{"compound": "IrSbS", "space_group": "Pmn2_1", "system": "(110) surface, d_slab = 12.1 Å", "method": "LAK", "conduction band minimum below the vacuum level [eV]": 4.46}
{"compound": "InGaAsSb", "space_group": "Pmm2", "system": "(100) surface, 6.6 Å film", "method": "DFT-PBE", "theoretical band-gap energy [eV]": 0.15}
{"compound": "hexagonal cadmium(II) telluride", "system": "arsenic atom occupying a tellurium lattice site, on 1 of 18 sublattice sites", "method": "revPBE+D3(BJ)", "remark": "doubtful: it includes the strain energy of another functional's geometry", "substitutional energy [eV]": 1.45}
{"compound": "Si7C", "space_group": "P-43m", "method": "Tersoff (force field)", "max. Γ phonon freq. (computed cell) [cm⁻¹]": 817.3, "mixing energy relative to C and Si in the Fd-3m structure [meV per atom]": -33.45}
{"compound": "Fe2CoNi intermetallic", "space_group": "Pmmm", "method": "DFT-PBE", "magnetic moment [μB per atom]": 1.86}
{"compound": "NbV", "space_group": "Cmmm", "system": "(010) surface, 13.9 Å film", "method": "DFT-PBE", "surface energy σ [J/m2]": 2.07}
{"compound": "monoclinic indium(II) selenide", "system": "atomically thin sheet, 2-layer slab", "method": "PBE+D3(BJ)", "cleaving energy [J/m2]": 0.52}
{"compound": "FeSbAs", "space_group": "Pmn21", "method": "DFT-PBEsol", "V/N [Å3/atom]": 17.0}
{"compound": "Sc3AlN4", "space_group": "R-3m", "system": "(11-20) surface, 4.7 Å film", "method": "DFT-PBE", "surface energy σ [J/m2]": 2.86}
{"compound": "gallium aluminum phosphide Ga2AlP3", "space_group": "Imm2", "system": "(010) surface, d_slab = 11.7 Å", "method": "DFT (LDA)", "theoretical min. direct gap [eV]": 1.692}
{"compound": "In6Te7Se", "space_group": "Pm", "system": "middle dopant–dopant configuration", "method": "rVV10", "electronic density of states near the Fermi level (within about 0.4 eV) [states/eV per atom]": 0.312, "E(pair) − E(isolated defects) [eV]": 0.021}
{"compound": "Sn2S2SeTe", "space_group": "P3m1", "system": "bismuth atom occupying a tin lattice site (next to 3 Se and 3 Te), -0.75% biaxial strain in the (0001) plane (indexed on the ordered cell), 12.5% Bi doping", "method": "PBE+D3(BJ)", "electronic density of states near the Fermi level (within about 0.4 eV) [states/eV per atom]": 0.316}